Calculated properties

| Crystal | Space group | System | Theory | Result |
|---|---|---|---|---|
| CdSnSTe | Pmm2 | - | hybrid DFT (HSE06) | D(E) averaged from about 0.2 eV below to about 0.2 eV above EF 0.026 states/eV per atom |
| cubic Al3Si | Pm-3m, no. 221 | - | DFT-PBEsol | electron-phonon coupling strength λ 0.793; electronic mean free path ℓ at 300 K 10.09 nm |
| hexagonal SiC | P-6m2, no. 187 | at 1 GPa | r2SCAN+rVV10 | volumetric change -3.103 % |
| tetragonal Rh3Cu | P4/mmm, no. 123 | - | MACE-MPA-0 (machine-learned potential) | ΔEf 0.0 eV/atom |